DFT results

Calculations on HfS2Se2Ta (space group P2/m) with PBE+D3(BJ) yield a volume of 21.1 Å³ per atom.
Calculations on a neutral Hf-site vacancy (site 2 of 2) in Hf3O8Zr (space group P-42m) (24-atom cell, from the pure elements) with MACE-MPA-0 (machine-learned potential) yield a formation energy of 16.23 eV.
With r²SCAN+rVV10, we obtain for the (110) surface of rutile TiO2 (space group P42/mnm) (6.5 Å film) an electron affinity of 5.02 eV. Experimentally, TiO2 (rutile, P42/mnm) has an electron affinity of 4 eV (single crystal, derived from Au barrier height, assuming effective mass 9 m0, Au Schottky barrier).
Calculations on a two-dimensional (2D) nanosheet of Mo2ReS3Se3 (space group Cm) (2 layers) with vdW-DF2 (remark: doubtful) yield a work function of 4.50 eV.
Calculations on Te at the Cl position (next to 3 Ca and 3 Sr) in BaCa2Cl2N2Sr (space group R3m) (1 in 8) with HSE06 hybrid DFT yield a computed widest gap near the Fermi level of 2.582 eV, a computed gap between filled and empty levels of 0.000 eV, a net spin moment of the cell of 1 μB and a largest spin moment on one atom of 0.218 μB.
With PBEsol+D3(BJ), we obtain for BrCl3Na4 (space group Pm-3m) an elastic Debye temperature of 296.1 K.
With PBEsol+D3(BJ), we obtain for the (110) surface of zinc-blende CdTe (space group F-43m) (7.0 Å film) a computed smallest direct gap of 1.613 eV. As measured, bulk CdTe (F-43m) has a band gap of 1.56 eV (0 K).
Calculations on the (100) face of O4TiZr (space group I-4m2) (5.8 Å film) with DFT (PBE) yield an electron affinity of 4.06 eV.
Calculations on the (100) face of Co2NiSi6 (space group Immm) (3.8 Å film) with DFT (PBEsol) yield a work function of 4.79 eV.
With optB86b-vdW, we obtain for a sheet of GeBi2Te4 (space group R-3m) (2 layers) a cleavage energy of 0.38 J/m².
With PBE+D3(BJ), we obtain for a two-dimensional (2D) nanosheet of SSeZr (space group P-3m1) (2 layers) a mean distance to the nearest neighbour of 2.602 Å, a height between the outermost atoms of 8.976 Å and a mean spacing of the layers of 6.003 Å.
Calculations on NbS2Se2Ta (space group C2/m) with PBE+D3(BJ) yield a density of states within about 0.2 eV of the Fermi level of 0.505 states/eV per atom.
With DFT-LDA, we obtain for Al at the Ga position (site 1 of 4) in Ga4SSe3 (space group P3m1) (1 in 16) (remark: doubtful: it includes the strain energy of another functional's geometry) a substitution energy of -0.37 eV.
With r2SCAN meta-GGA, we obtain for the (010) face of IrSi2Ti (space group P21/m) (4.0 Å film) (remark: doubtful: it includes the strain energy of another functional's geometry) a surface energy of 1.47 J/m².
Calculations on the (100) surface of RbAlO2 (space group Pna21) (8.5 Å film) with DFT-LDA yield a computed band gap of 2.51 eV.
Calculations on AlGa4Sb5 (space group R3m) with PET-MAD-S 1.6 (machine-learned potential) yield a lowest optical phonon at the zone centre (negative if imaginary) of 32.63 cm⁻¹.
With r2SCAN meta-GGA, we obtain for the (11-20) face of AsCdCs4P (space group R3m) (6.2 Å film) an ionization energy of 1.63 eV.
With HSE06 hybrid DFT, we obtain for Al2InN4Sc (space group P3m1) a computed widest gap near the Fermi level of 2.720 eV and a computed gap between filled and empty levels of 2.720 eV.
Calculations on the (10-10) surface of hexagonal-diamond Ge (space group P63/mmc) (6.9 Å film, hydrogen-capped) with DFT (PBEsol) yield a distance between the film's outermost nuclei other than H of 4.529 Å and a shortest distance between two atoms other than H of 2.443 Å.
With MACE-MPA-0 (machine-learned potential), we obtain for LiBaPdH3 (space group P63/mmc) an elastic constant C44 of 6.96 GPa, a highest zone-centre vibration of the computed cell of 1438 cm⁻¹, a Poisson's ratio (Hill average) of 0.343, a longitudinal speed of sound in a polycrystal of 3.699 km/s, a transverse speed of sound in a polycrystal of 1.809 km/s and an elastic Debye temperature of 246.6 K.
With r2SCAN meta-GGA, we obtain for the (001) face of C54 Si2Ti (space group Fddd) (10.6 Å film) a density of states within about 0.2 eV of the Fermi level of 0.515 states/eV per atom.
Calculations on the (100) face of N5Nb3Ta2 (space group C2) (10.3 Å film) with DFT (PBE) yield a surface energy of 3.01 J/m².
With TPSS, we obtain for a neutral native Cu interstitial in delafossite CuInO2 (space group R-3m) (under -2% of biaxial strain in the (0001) plane, 28-atom cell) a computed gap between filled and empty levels of 0.000 eV.
Calculations on CuP3Si2 (space group P3m1) with RPBE+D3 yield a density of states within about 0.2 eV of the Fermi level of 0.347 states/eV per atom.
With SevenNet-l3i5 (machine-learned potential), we obtain for CaCdCu2O8Sn4 (space group I4mm) (remark: doubtful: it includes the strain energy of another functional's geometry) a formation energy of -1.19 eV per atom.
Calculations on a sheet of CrI3 with DFT (PBEsol) yield a lattice constant a of 6.816 Å, a mean distance to the nearest neighbour of 2.688 Å, a height between the outermost atoms of 3.081 Å and a mean distance from I to its 2 nearest neighbours of 2.688 Å.
Calculations on AlK2NaP2 (space group Ibam) with DFT (PBEsol) yield a computed band gap of 1.41 eV.
Calculations on As at the S position (next to 3 V) in MoS4V (space group P-6m2) (6.25% As) with PBE+D3(BJ) yield a lattice constant a of 3.147 Å, a lattice constant c of 11.78 Å, a mean distance from the doped site to its 3 nearest neighbours of 2.502 Å and a change in volume per atom of -0.108 %.
With DFT (PBE), we obtain for CuPt-ordered AsGa2Sb a volume of 27.0 Å³ per atom.
Calculations on Au substituting for Pt in PtAgCuIn (space group Pmmm) (12.5% Au) with DFT (PBE) yield a density of states within about 0.4 eV of the Fermi level of 0.367 states/eV per atom.
With r2SCAN meta-GGA, we obtain for the (110) face of GeRu (space group Pm-3m) (8.5 Å film) (remark: doubtful: it includes the strain energy of another functional's geometry) a surface energy of 1.31 J/m².
With DFT-LDA, we obtain for a two-dimensional (2D) nanosheet of S3Ti (space group P21/m) (2 layers) an electron affinity of 5.43 eV.